SrZn2N2 (space group P-3m1), electrons
functional: r2SCAN + SOC
highest power factor over relaxation time (300 K): 1.4 ×10¹⁰ W/(m K² s)
highest power factor over relaxation time (600 K): 3.9 ×10¹⁰ W/(m K² s)
highest power factor over relaxation time (900 K): 7.1 ×10¹⁰ W/(m K² s)